Calculated properties

tetragonal ordered CuIn0.5Al0.5Se2 (I-42m, No. 121), substitutional Cd on the In site (CdIn), 1 of 4 replaced by HSE06 hybrid DFT (remark: doubtful: it includes the strain energy of another functional's geometry) => substitution energy 0.87 eV
cubic Cu4SnSb (F-43m, No. 216), substitutional Mg on the Sn site (MgSn), 1 of 4 replaced by BEEF-vdW (remark: doubtful: it includes the strain energy of another functional's geometry) => substitution energy -1.01 eV
BaCu6SeTe6 (P2), Sb substituting for Te (site 2 of 4), 1 in 12 by HSE06 hybrid DFT (remark: doubtful: it includes the strain energy of another functional's geometry) => substitution energy 1.05 eV
monoclinic ScPdGa4 (P2_1/m, No. 11), substitutional Cd on the Ga site (CdGa) (10-fold site), 1 of 16 replaced by PET-OMAD-S (machine-learned potential) => substitution energy 0.42 eV
orthorhombic In3Ga4P6As (Imm2, No. 44), substitutional Si on the P site (SiP) (site 3 of 6), 1 of 12 replaced by r2SCAN meta-GGA => substitution energy 1.91 eV
CaNi3Al2 (P6/mmm), Ba substituting for Ca, 1 in 6 by PET-MAD-S 1.6 (machine-learned potential) => substitution energy 1.18 eV
KYIn2Cl6 (R3), Ti substituting for Y, 1 in 4 by DFT (PBEsol) => substitution energy 3.07 eV
Mg2La (P63/mmc), Cd substituting for Mg (site 1 of 2), 1 in 24 by PET-OMat-S (machine-learned potential) => substitution energy -0.53 eV
Hf2Ir (Fd-3m), Nb substituting for Hf (6-fold site), 1 in 16 by PET-OMAD-S (machine-learned potential) => substitution energy 0.65 eV
Ta3Al2C (P4132), Sn substituting for Al, 1 in 8 by r2SCAN meta-GGA (remark: doubtful) => substitution energy 1.31 eV
hexagonal Zr2Sn (P6_3/mmc, No. 194), substitutional Hf on the Zr site (HfZr) (11-fold site), 1 of 24 replaced by DFT (PBEsol) => substitution energy 0.27 eV
tetragonal YB4 (yttrium tetraboride) (P4/mbm, No. 127), substitutional O on the B site (OB) (site 1 of 3), 1 of 32 replaced by BEEF-vdW (remark: doubtful: it includes the strain energy of another functional's geometry) => substitution energy 1.18 eV